DFT results

With LDA, we obtain for the AuGaSe₂ (0 1 0) surface (Pna2₁) (thickness t = 8.5 Å) an ionization potential (IP) of 5.88 eV.
Calculations on a neutral Al vacancy (site 1 of 3) in InAl3P4 (R3m) (32-atom cell, from the pure elements) with LAK (remark: doubtful: it includes the strain energy of another functional's geometry) yield a formation energy E_f of 5.31 eV.
With r2SCAN, we obtain for chlorine on the selenium site (next to 1 Si and 1 Sn) in SnGe₂SiSe₈ (P2) (site fraction 1/16) a total magnetization of the cell of 1 Bohr magnetons and a max. atomic spin moment m_s of 0.214 Bohr magnetons.
With PBEsol, we obtain for the CaZnIn (10-10) surface (P-62m) (thickness t = 18.8 Å) a density of electronic states g(E) within roughly 0.2 eV on either side of the Fermi level of 0.569 states/eV per atom.
Calculations on Ti5Nb5Si6 (Cm) with MGGAC yield a density of electronic states g(E) within roughly 0.4 eV on either side of the Fermi level of 0.716 states/eV per atom.
With HISS, we obtain for the (010) surface of La3RuSn (P21/m) (10.9 Å film) a calculated electronic band gap of 0.00 eV.
With PBEsol, we obtain for cadmium metaniobate (C2/m) a ΔH_f of -2.44 eV atom⁻¹.
Calculations on Cu₃AgAl₄O₈ (R-3m) with PBEsol (remark: doubtful) yield a hole effective mass (harmonic mean over directions) of 1.023 m0.
Calculations on gold on the cobalt site in VCo₃ (Pm-3m) (site fraction 1/24) with r2SCAN yield a density of electronic states g(E) within roughly 0.4 eV on either side of the Fermi level of 0.815 states/eV per atom.
Calculations on Cu3AgBi2O6 (P21/c) with SevenNet-0 (machine-learned potential) yield a Θ_D (elastic) of 221.0 K.
With HSE12s, we obtain for Mg₅Pt₃ (I4/mcm) a density of electronic states g(E) within roughly 0.4 eV on either side of the Fermi level of 0.313 states/eV per atom.
Calculations on the ordered InAs₀.₂Sb₀.₈ (1 0 0) surface (Imm2) (thickness t = 9.1 Å) with r2SCAN yield an E_vac − E_CBM of 3.77 eV.